First-principles data

Q: What does PBE0-D3(BJ)//ωB97X-D3(BJ) give for the prereaction complex for MoOF4(g) + Si(NH2)(OSiH3)3(g) → MoO(NH2)F3(g) + SiF(OSiH3)3(g) (singlet; second reactant: a molecular model of an amino group on oxide; surface modeled: silicon oxynitride) (remark: not checked against measurements)?
A: The enthalpy minus the summed enthalpies of the isolated reactants, all at 298 K is -85.4 kJ/mol.